{"compound": "Ga3AsSb2", "space_group": "P3m1", "system": "+3% biaxial strain in the (0001) plane, other dimensions held", "method": "MS2", "calculated VBM–CBM gap [eV]": 0.0}
{"compound": "Ga7AlSb8", "space_group": "P3m1", "method": "TPSS", "calculated VBM–CBM gap [eV]": 0.2}
{"compound": "ordered In0.75Ga0.25Te", "system": "isolated sheet", "method": "HSE06@PBE", "calculated VBM–CBM gap [eV]": 2.1}
{"compound": "sodium lithium bismuth oxide NaLiBi2O6", "space_group": "R32", "method": "HSE06@PBE", "calculated VBM–CBM gap [eV]": 1.4}
{"compound": "ruthenium iron sulfide RuFeS4", "space_group": "P2/m", "system": "+1% biaxial strain in the (010) plane", "method": "LDA", "calculated VBM–CBM gap [eV]": 0.7}
{"compound": "BaSrZrSnO6", "space_group": "F-43m", "system": "+3% uniaxial strain along [001]", "method": "revPBE", "calculated VBM–CBM gap [eV]": 4.1}
{"compound": "potassium bismuth hafnium oxide KBiHf2O6", "space_group": "Pmm2", "method": "RPBE", "calculated VBM–CBM gap [eV]": 3.3}
{"compound": "indium(III) telluride", "space_group": "Cc", "system": "on the lattice of Ga2Te3", "method": "HSE06@PBE", "calculated VBM–CBM gap [eV]": 0.8, "observed": "unstrained In2Te3 (α, F-43m): band gap 1.1 eV (298 K)"}